Calculated properties

wurtzite aluminum nitride, complex formed by zirconium replacing aluminum and scandium replacing aluminum, charge 0, spin 1/2, about C1 symmetry, nucleus: Al with 4 N at 1.84 to 1.91 Å, 5.35 Å from the atom with the most spin by DD-PBE0 on HSE06 geometries (remark: the isotropic part lacks core polarization) => ²⁷Al isotropic hyperfine coupling constant 15.4 MHz, axial part b of the aluminum-27 hyperfine interaction (A∥ = A<sub>iso</sub> + 2b) 0.74 MHz
alpha-Al2O3 [R-3c], C on O's site next to F on O's site, charge 0, spin 1/2, about C1 symmetry, nucleus: Al with 4 O at 1.79 to 1.98 Å and 1 C at 1.93 Å, 1.93 Å from the atom with the most spin by DD-PBE0 on HSE06 geometries (remark: the isotropic part lacks core polarization) => ²⁷Al isotropic hyperfine coupling constant 36.2 MHz, axial part b of the aluminum-27 hyperfine interaction (A∥ = A<sub>iso</sub> + 2b) 4.96 MHz